DFT results

CaGeOSe2 in P212121, (103) surface plane; r2SCAN+rVV10; surface energy σ: 0.6 J m⁻²
ScInTe2 in R-3m, (10-14) surface plane; r2SCAN; surface energy σ: 0.3 J m⁻²
BiNiFeSbS2 in P21, (001) surface plane; r2SCAN+rVV10; surface energy σ: 0.7 J m⁻²
MgIr2O6 in P42/mnm, (210) surface plane; r2SCAN; surface energy σ: 1.6 J m⁻²
Ca3Ge2 in R-3, (0001) surface plane; r2SCAN (remark: may be polar); surface energy σ: 0.8 J m⁻²
Mg3B2N4 in I213, (111) surface plane; r2SCAN; surface energy σ: 1.1 J m⁻²
Ni3PtGa3Al in R3, (11-20) surface plane, no spin; r2SCAN; surface energy σ: 1.8 J m⁻²
WCS in P63mc, (10-13) surface; r2SCAN (remark: may be polar); surface energy σ: 1.9 J m⁻²
Mg3Ti2H in Cmcm, (001) surface plane; r2SCAN; surface energy σ: 0.7 J m⁻²
GeF2 in P212121, (112) surface; r2SCAN+rVV10; surface energy σ: 0.3 J m⁻²
Hf2ZnN in Cmcm, (130) surface plane; r2SCAN; surface energy σ: 2.0 J m⁻²
LiGa2Te4 in R-3m, (0001) surface plane; r2SCAN+rVV10; surface energy σ: 0.1 J m⁻²
hP16-tungsten triboride in P63/mmc, (11-22) surface plane; r2SCAN; surface energy σ: 3.0 J m⁻²
PZT 40/60 (Pb5Zr2Ti3O15) in Pmm2, (110) surface plane; r2SCAN; surface energy σ: 1.0 J m⁻²
LaLuSe3 in Cmcm, (001) surface plane; r2SCAN+rVV10; surface energy σ: 0.9 J m⁻²
Hf3GeSi5 in Cmcm, (110) surface plane; r2SCAN; surface energy σ: 1.5 J m⁻²
PbNb8O21 in P2/c, (100) surface plane, another cut; r2SCAN; surface energy σ: 0.9 J m⁻²
Li2MgSiSe4 in I-4, (101) surface plane; r2SCAN (remark: may be polar); surface energy σ: 0.5 J m⁻²
RaTiO3 in R3m, (10-10) surface plane; r2SCAN+rVV10; surface energy σ: 1.0 J m⁻²
Tl2CS3 in C2/c, (11-1) surface; r2SCAN+rVV10; surface energy σ: 0.2 J m⁻²
Ti6IrSnO in Pmn21, (011) surface; PBEsol; surface energy σ: 2.0 J m⁻²
copper(II) selenate (CuSeO4) in Pnma, (011) surface plane; r2SCAN+U+rVV10; surface energy σ: 0.6 J m⁻²
Na7Mg8CdOF23 in P1, (10-1) surface; r2SCAN+rVV10; surface energy σ: 0.8 J m⁻²
ThPd3Au4 in P4mm, (001) surface plane; r2SCAN; surface energy σ: 1.0 J m⁻²
ordered Cd0.5Zn0.5S in R32, (13-41) surface plane; r2SCAN+rVV10; surface energy σ: 0.4 J m⁻²
Sr3Ir2O9 in R-3c, (01-12) surface plane; r2SCAN; surface energy σ: 0.5 J m⁻²
monoclinic Cu6Sn5, (010) surface plane; RPBE; surface energy σ: 0.6 J m⁻²
InAl2BO6 in Pnma, (011) surface plane; r2SCAN; surface energy σ: 1.6 J m⁻²
zincblende zinc telluride, (331) surface plane; r2SCAN+rVV10 (remark: may be polar); surface energy σ: 0.6 J m⁻² [observed: ZnTe (F-43m): surface energy 0.56 J/m² ((110) face, fracture energy, fracture experiments)]
LiZnBe3AsTe3 in P3m1, (11-21) surface plane; r2SCAN; surface energy σ: 0.4 J m⁻²
Ca2IrN in Cmcm, (130) surface; LDA (remark: perhaps lowered by a distortion); surface energy σ: 0.5 J m⁻²
Li2H4TeO6 in P1, (100) surface plane; r2SCAN+rVV10; surface energy σ: 0.5 J m⁻²